[MACE-MPA-0 (machine-learned potential)] galena (PbS) (Fm-3m), (110) surface, 6.3 Å film: specific surface energy = 0.5 J/m²
[r2SCAN+D3(BJ)] SrCuO₄(001) surface (P1̄, #2), slab thickness = 6.1 Å: specific surface energy = 0.8 J/m²
[r2SCAN+rVV10] MnCo₅Ga₄(110) surface (P4/mmm, #123), slab thickness = 8.0 Å (remark: doubtful: it includes the strain energy of another functional's geometry): specific surface energy = 2.1 J/m²
[LDA] 15R-zinc sulfide(112̄0) surface, slab thickness = 7.6 Å (remark: doubtful: it includes the strain energy of another functional's geometry): specific surface energy = 0.6 J/m²